Simulation summary

Crystal, Space group, Case, Functional, Intragranular κ_lat along the a axis (grain size 100 nm) [W m⁻¹ K⁻¹], Lattice contribution to the thermal conductivity along b within one grain of size 100 nm [W m⁻¹ K⁻¹], c-axis lattice thermal conductivity of a single 100 nm grain [W m⁻¹ K⁻¹]
Sr₂CaF₆, Immm, at 300 K, r2SCAN, 4.2, 3.8, 3.6
Sr₃V₂H₂O₅, Immm, at 600 K, r2SCAN, 2.8, 4.0, 2.1